First-principles data

Y₅CuW₈O₃₂ (C2) | r2SCAN | calculated direct band gap with SOC 0.85 eV
BiZnO₂F (P4mm) | r2SCAN | calculated direct band gap with SOC 2.68 eV
Li₄SrSb₂ (R3̄m) | r2SCAN | calculated direct band gap with SOC 1.75 eV
ordered K₁.₅Na₀.₅PbO₃ (C2/m) | r2SCAN | calculated direct band gap with SOC 2.00 eV
KCu2TaSe4 (Ama2) | r²SCAN+rVV10 | calculated direct band gap with SOC 1.84 eV
CdSb₂ (Pna2₁) | r²SCAN+rVV10 | calculated direct band gap with SOC 0.90 eV
KAcSiS₄ (P2₁/m) | r²SCAN+rVV10 | calculated direct band gap with SOC 3.28 eV
ordered Sr₁.₅Ca₀.₅ReN₃ (P3̄m1) | r2SCAN | calculated direct band gap with SOC 2.05 eV
HfRuIrAl (F-43m) | r2SCAN | calculated direct band gap with SOC 0.15 eV
RhSbO₄ (P2₁/c) | r2SCAN | calculated direct band gap with SOC 1.07 eV
ZnSb2 (P21/c) | r²SCAN+rVV10 | calculated direct band gap with SOC 0.48 eV
PtAl₂Br₈ (C2/m) | r²SCAN+rVV10 | calculated direct band gap with SOC 1.98 eV
BiCo2GaS6 (P21/m) | r2SCAN | calculated direct band gap with SOC 0.94 eV
CsHgAsCl₆ (P312) | r²SCAN+rVV10 | calculated direct band gap with SOC 3.28 eV
K₂LiLuBi₂ (Ibam) | r²SCAN+rVV10 | calculated direct band gap with SOC 1.12 eV
KTlZnCl₄ (P2₁/m) | r²SCAN+rVV10 | calculated direct band gap with SOC 4.55 eV